Simulation summary

With harmonic transition-state theory on r2SCAN+rVV10//rev-vdW-DF2, we obtain for the reaction Ru(chd)(CO)3* → Ru(CO)3* + chd* on Al-terminated RuAl(100) precovered with 22.3 Ru per nm² (1.61 nm² cell, chd: 1,3-cyclohexadiene) (remark: the same calculation in rev-vdW-DF2 missed its lab check on clean surfaces' barriers; the barrier may be too high, as the path starts above the reactants' lowest state; may include the slab's own magnetism; the program warned about an electronic state; the search may have missed a lower arrangement of the layer; may be too fast, as any rise to the separated fragments isn't counted) a log10 of the reaction probability per gas-surface collision at 300 °C of 0.0. With HISS, we obtain for a Ga dangling bond (backed by three N) near the interface of SiO2 on the polar faces of GaN (0.7 Å into the GaN from interface 1, the Ga face, (0001), of GaN against SiO2, total charge 0, reaction: among the atoms of Ga• + H2S, a step that breaks Ga-O, Ga-O and S-H and forms Ga-H and Ga-S) (remark: one path at one site in one model; a more direct path may be much lower; the top is that of the reactants' approach, before the bond breaks; more than one step, with one saddle converged; not checked against measurements) a barrier for the forward reaction of 0.57 eV and an activation energy of the reverse reaction of 1.88 eV.